Simulation summary

Mn substituting for Sc at the coincidence interface of Al3Sc(111) with Si-terminated 3C-SiC(111), one solute atom per 1.16 nm², matched at 4:13 surface cells, rotated by 13.9°, SiC strained by 4.1% and 4.1%
functional: RPBE
remark: not checked against measurements; an idealized interface, with no sites tried inside the SiC
segregation energy at the most stable site, relative to a substitutional site in bulk Al3Sc (negative = favorable segregation): -1.36 eV

P substituting for Sc at the coincidence interface of Al3Sc(111) with N-terminated wurtzite AlN(000-1), one solute atom per 1.16 nm², matched at 4:13 surface cells, rotated by 13.9°, AlN strained by 3.2% and 3.2%
functional: GGA-PBEsol
remark: not checked against measurements; an idealized interface, with no sites tried inside the AlN; the solute relaxes over 1 Å off that site
segregation energy at the most stable site, relative to a substitutional site in bulk Al3Sc (negative = favorable segregation): -1.51 eV

Mg substituting for Sc at the Σ5 (310)[001] symmetric tilt grain boundary in L12 Al3Sc, one solute atom per 1.06 nm²
functional: RPBE
remark: not checked against measurements
segregation energy at the most stable site, relative to a substitutional site in bulk Al3Sc (negative = favorable segregation): -0.92 eV

P occupying Sc sites at the coincidence-lattice interface of Al3Sc(111) against N-terminated TiN(111), substituting on the most compressed Sc site, one solute atom per 0.87 nm², matched at 1:4 surface cells, rotated by 0°, TiN strained by -3.4% and -3.4%
functional: r2SCAN meta-GGA
remark: not checked against measurements; an idealized interface, with no sites tried inside the TiN; the solute relaxes over 1 Å off that site
segregation energy relative to a substitutional site in bulk Al3Sc (negative = favorable segregation): -0.08 eV

Cu-for-Sc substitution at the CSL interface of Al3Sc(111) and WC-type TaN(0001) (N-terminated), one solute atom per 0.87 nm², matched at 1:4 surface cells, rotated by 0°, TaN strained by -1.6% and -1.6%
functional: GGA-PBEsol
remark: not checked against measurements; an idealized interface, with no sites tried inside the TaN
segregation energy at the most stable site, relative to a substitutional site in bulk Al3Sc (negative = favorable segregation): -0.32 eV

Co_Al substitutional defect at the Al3Sc(111)/Ru(0001) coincidence-lattice interface, one solute atom per 0.87 nm², matched at 3:13 surface cells, rotated by 16.1°, Ru strained by 2.7% and 2.7%
functional: RPBE
remark: not checked against measurements; an idealized interface, with no sites tried inside the Ru
segregation energy at the most stable site, relative to a substitutional site in bulk Al3Sc (negative = favorable segregation): 0.13 eV